Calculated properties

With hybrid DFT (HSE06), we obtain for the (101) surface of Sr8Ca in I4/mmm (10.6 Å film) a calculated band gap of 0.00 eV.

Calculations on a neutral S vacancy ($\mathrm{V_{S}}$) in MgCdSTe in Pmm2, orthorhombic (32-atom host supercell, chemical potentials taken from the elemental phases) with vdW-DF2 yield a formation energy of 3.13 eV.

Calculations on Hf$_{2}$ZrIrAu$_{2}$Al$_{3}$ in Amm2, orthorhombic with hybrid DFT (HSE06) (remark: doubtful: it includes the strain energy of another functional's geometry) yield a formation energy of -0.85 eV per atom.

With DFT-PBEsol, we obtain for a (100) slab of ScAgGa (t$_{film}$ ≈ 9 Å, surface ∥ parent {11-20}_hex, Au replacing the outermost Ag) a density of states within about 0.2 eV of the Fermi level of 0.750 states/eV per atom.

With DFT (r2SCAN), we obtain for the (110) surface plane of Tl$_{4}$ZrTe$_{4}$ in C2/m, monoclinic (12.1 Å thick film) an electron affinity of 3.74 eV.

Calculations on Ba$_{2}$SiTe$_{4}$ in P2$_{1}$/m, monoclinic with GAM yield a calculated band gap of 1.32 eV.

Calculations on a neutral Ti vacancy ($\mathrm{V_{Ti}}$) in TiCuAl in I4mm, tetragonal (supercell size: 27 atoms) with DFT (r2SCAN) yield a mean outward shift of the defect site's first shell of neighbours of -0.026 Å and a largest shift of a host atom of 0.098 Å.

With DFT (r2SCAN), we obtain for TiTa$_{2}$Ru$_{4}$Al in P4/mmm, tetragonal a volume of 14.8 Å³ per atom.

Calculations on a Cu-for-Ir substitution ($\mathrm{Cu_{Ir}}$) (site 3 of 3) in Ca$_{2}$Ir$_{4}$NiP$_{3}$ in P$\bar{4}$m2, tetragonal (sublattice concentration 1/12) with hybrid DFT (HSE06) (remark: doubtful: it includes the strain energy of another functional's geometry) yield a substitution energy of 0.37 eV.

Calculations on Hf$_{3}$RuPd$_{2}$ in P4/mmm, tetragonal with DFT (r2SCAN) yield a lattice constant a of 3.216 Å, a lattice constant c of 10.26 Å, a density of 13.29 g/cm³, a mean distance to the nearest neighbour of 2.825 Å and a shortest distance between two atoms of 2.801 Å.

With DFT-PBEsol, we obtain for a neutral Cs vacancy ($\mathrm{V_{Cs}}$) (16-fold site) in Cs$_{2}$Li$_{4}$AsSb in Pmm2, orthorhombic (32-atom host supercell, chemical potentials taken from the elemental phases) a formation energy of 1.64 eV.

With HSE06+D3(BJ), we obtain for a two-dimensional (2D) nanosheet of SbAt$_{3}$ in R$\bar{3}$, rhombohedral (N = 3 layers) an electron affinity of 4.10 eV.